Simulation summary

Compound & Space group & System & Theory & Remark & Smallest-magnitude principal value of the ¹H hyperfine tensor [MHz] & ¹H principal hyperfine coupling constant (intermediate in magnitude) [MHz] & ¹H HFC A$_{zz}$ (principal value of largest magnitude) [MHz] \\
\hline
3C-SiC & F-43m & interstitial H, 3C polytype, charge 0, spin 1/2, about Cs symmetry, nucleus: H with 1 C at 1.08 Å and 1 Si at 1.66 Å, part of the defect, 1.66 Å from the atom with the most spin & HSE06 & this charge is never the stable one; the cell is far too small for this state & 2.94 & -9.76 & -9.76 \\
α-quartz silica & - & P-for-Si substitution neighboring the H interstitial, charge -1, spin 1/2, about C1 symmetry, nucleus: H with 1 P at 1.44 Å, part of the defect, 1.44 Å from the atom with the most spin & HSE06 & this charge is never the stable one & 172 & 173 & 187 \\